Simulation summary

Calculations on W2MoS4Te2 in Cm (+2% uniaxial strain along [010]) with r2SCAN+D3(BJ) yield a directionally averaged hole effective mass (harmonic mean) of 0.791 m₀, a strain energy Es of 4.453 meV per atom and a uniaxial stress (tension positive) of 3.501 GPa.